r2SCAN+rVV10 gives the band of the C-C stretch of CH3 bonded to C (mixed with the C-C stretch of CH bonded to two C and Ru; the higher in wavenumber of 2 such; one mode per cell) at the reacting site after the step O-H* + Ru(EtCp)(dmpd) → O-Ru(dmpd)* + EtCpH (dmpd = 2,4-dimethylpentadienyl) on hydroxylated (101) face of α-cristobalite SiO<sub>2</sub> with 4.9 OH nm⁻² present as single silanols (1.6 nm² per periodic cell) (remark: not checked against measurements; the product may have lower forms) an infrared intensity per cell for polarization perpendicular to the surface of 1.0 km/mol. DD-r2SCAN predicts that Al replacing Hf next to Al replacing Hf in monoclinic hafnium(IV) oxide (net spin moment: 2 μB for charge +2, 1 μB for charge +1) (remark: the same atoms are lower as another defect; the host also self-traps holes; from an extrapolated curve; such barriers missed their lab check, and real ones can be far lower) has a classical hole-capture energy barrier from the crossing of the configuration-coordinate curves, initial charge +1 of 0.06 eV and a Marcus barrier height for hole trapping at the defect with charge +1 of 0.06 eV. r2SCAN+rVV10 predicts that the band of the Si-Si stretch of SiH2 bonded to two Si (mixed with the Si-Si stretch of SiH3 bonded to Si; one mode per cell) at the reacting site after the step Si2H6(g) → Si2H5* + H* (at two neighbouring top atoms (bare Si and bare Si)) on Si(111) covered with hydrogen except at the reacting site (1.2 nm² per periodic cell) (remark: the product may have lower forms) has an average interatomic distance in the bonds that stretch of 2.351 Å, a Cartesian spring constant between the bonded atoms along the internuclear axis of 8.3 eV/Å² and a band composition (share of the assigned motion) of 49 %. DFT-r2SCAN gives Ca at the Σ5 (310)[001] symmetric tilt grain boundary in fcc Cu (one solute atom per 0.81 nm²) (remark: not checked against measurements) a free-surface segregation energy, ΔE<sub>seg</sub>^FS, relative to substitutional solute in bulk Cu, with the solute where cleavage leaves it (negative = segregation favored) of -2.75 eV. r2SCAN molecular dynamics gives the recoil ejection of Mo from the surface of molybdenum (110) (clean starting surface, added nitrogen coverage 4.8 nm⁻²) (kick along the outward normal to Mo, 10 Mo-Mo and 2 Mo-N bonds to the surface, 0.94 Å below the highest atom, 0.84 nm² cell at 0 K, one trajectory at 10.45 eV recoil) a change in potential energy ΔU at t = 109.38 fs of 7.35 eV, a change in potential energy ΔU at t = 140.26 fs of 8.45 eV, a change in potential energy ΔU at t = 182.36 fs of 8.66 eV and a change in potential energy ΔU at t = 241.31 fs of 8.43 eV. PBEsol on HSE06 geometries gives Zn replacing Al next to Ga replacing Al in α-aluminum(III) oxide (charge 0, spin 1/2, about C1 symmetry, nucleus: O with 4 Al at 1.87 to 2.01 Å, 2.52 Å from the atom with the most spin) (remark: HSE06, which gave the structure, may spread the hole too far) an isotropic ¹⁷O hyperfine constant A<sub>iso</sub> of -8.26 MHz, an anisotropic ¹⁷O hyperfine coupling constant b (A∥ = a + 2b) of -17.0 MHz, an oxygen-17 quadrupole coupling constant (QCC) of -1.08 MHz and a local spin population from Voronoi analysis of 0.105 electrons. rev-vdW-DF2 predicts that CH<sub>3</sub>CH<sub>2</sub>CH<sub>2</sub>* → CH<sub>3</sub>CHCH<sub>2</sub>* + H*, Al/Cu-terminated θ-CuAl<sub>2</sub>(101) (remark: not checked against measurements) has a surface reaction energy ΔE, each adsorbate in its own cell of 0.67 eV. ωB97M-V/SMD//B3LYP-D4 predicts that the Ga–O bond-breaking reaction in the etching of Ga<sub>2</sub>O<sub>3</sub> by aqueous HF<sub>2</sub>⁻ with NH<sub>4</sub>⁺, modeled by the Ga(OH)<sub>2</sub>(H<sub>2</sub>O)-OGa(OH)<sub>2</sub>(H<sub>2</sub>O) cluster (explicit solvation by 3 extra waters, 1 molar etchant in preassociated form, bond from metal to entering group formed first) (remark: this method missed its lab check; includes the metal's uptake of water; the metal may hold too few waters; forms with a further bridge, which can be much lower, were left out) has a first transition-state free energy referenced to the reactants at infinite separation (gallium–fluorine bond formation, 25 °C) of -4.2 kJ mol⁻¹, a ΔG of the first intermediate (bond unbroken, new non-aqua ligand on the metal) vs. separated reactants at 25 °C of -30.8 kJ mol⁻¹ and a ΔG(separated reactants → TS2) for Ga–F bond formation with transfer of H at 25 °C of -15.9 kJ mol⁻¹. DFT-r2SCAN predicts that an In atom (neighbours O at 2.08, 2.08, 2.14, 2.18 and 2.29 Å; nearest metal In at 3.11 Å; 3.27 Å from the defect) at an O vacancy with one H 3.2 Å away (charge 0; as H on metal; the missing O was bonded to 4 In; the metals nearest to the vacant site are In at 1.9 Å, In at 2.0 Å, In at 2.4 Å, In at 3.8 Å and In at 3.8 Å) in amorphous indium-gallium oxide (3:1 In:Ga) (remark: a learned potential made the glass; it may ionize in a larger cell; this form is never the stable one in HSE06) has a s-projected atomic spin population (PAW sphere) of 0.006 electrons, a p-projected spin density integrated over the atomic PAW sphere of 0.004 electrons and a n<sub>d</sub>↑ − n<sub>d</sub>↓ in the atom's PAW sphere of 0.001 electrons. rev-vdW-DF2 predicts that the elementary step SiH<sub>4</sub>* → SiH<sub>3</sub>* + H* on the Co/Si-terminated CoSi(100) surface precovered by 2.6 acac nm⁻² (1.56 nm² cell, acac: acetylacetonate) (remark: not checked against measurements) has a surface reaction energy ΔE, each adsorbate in its own cell of 0.24 eV. DFT-HSE06 gives Os replacing Ga in wurtzite gallium mononitride (charge 0, spin 1/2, about Cs symmetry, nucleus: N with 3 Ga at 1.93 to 1.96 Å and 1 Os at 1.98 Å, 1.98 Å from the atom with the most spin) a ¹⁴N principal hyperfine coupling constant (smallest in magnitude) of -0.93 MHz, an intermediate-magnitude principal value of the ¹⁴N hyperfine tensor of -2.06 MHz, a principal ¹⁴N hyperfine coupling constant of largest magnitude of 9.30 MHz and a core contribution to A<sub>iso</sub>(¹⁴N) of -1.46 MHz. finite-field PBEsol gives those unreacted Ge-H bonds that were held in place (3 per cell) around the step O-H* + MoO2Cl2 → O-MoO2Cl* + HCl on Ge(100)-(2×1) with coadsorbed OH and H (one pair per dimer, all OH along one edge of the dimer row) (1.3 nm² per periodic cell) (remark: not checked against measurements; the product may have lower forms; each bond is taken as a local mode) a total IR absorption intensity of these bonds' stretches in the step's product state (E-field along the surface normal) of 36 km/mol. rev-vdW-DF2 on r2SCAN+rVV10 geometries gives one Nb atom on free-standing monolayer 1T-SnS2 with two S vacancies, one in each face and as close as they can be (remark: not checked against measurements; a trap on the path costs more to leave) a trans-sheet penetration energy barrier measured from the as-landed position of 1.22 eV.